MACE-MPA-0 (machine-learned potential) predicts that the (11-20) surface of EuZn2P2 (P-3m1) (8.0 Å film) has a γ_surf of 0.8 J/m². PBEsol gives the (110) surface plane of L10 PtFe (P4/mmm) (film thickness 3.8 Å) a γ_surf of 2.5 J/m².